DFT results

ZrHf2SeTe5 (space group P3m1), point defect Nb_{Hf} (next to 6 Te), substituted fraction x = 1/8 | rVV10 | density of states within about 0.4 eV of the Fermi level: 0.331 states/eV per atom
Ga4Zn2ZrHf (space group I4/mmm) | optB88-vdW | density of states within about 0.4 eV of the Fermi level: 0.272 states/eV per atom
TiHf2Ge2 (space group P4/mbm) | r2SCAN | density of states within about 0.4 eV of the Fermi level: 0.700 states/eV per atom
Sc3Sb2Te (space group P6_3/mmc), point defect P_{Te}, substituted fraction x = 1/6 | rev-vdW-DF2 | density of states within about 0.4 eV of the Fermi level: 0.412 states/eV per atom
TiRuNiAl (space group F-43m), neutral Al-on-Ti antisite, 32-atom cell | PBEsol | density of states within about 0.4 eV of the Fermi level: 0.634 states/eV per atom
Ag2Pd5Nb (space group I4/mmm), point defect Au_{Pd} (next to 4 Ag, 2 Nb and 6 Pd), substituted fraction x = 1/20 | optB88-vdW | density of states within about 0.4 eV of the Fermi level: 0.504 states/eV per atom
CaNi2SiAs (space group I4mm), Ga substituting for As, 1 in 5 | MS-PBEl | density of states within about 0.4 eV of the Fermi level: 0.586 states/eV per atom
ZnAu2Pt (space group P4mm), point defect Al_{Zn}, substituted fraction x = 1/8 | r2SCAN | density of states within about 0.4 eV of the Fermi level: 0.295 states/eV per atom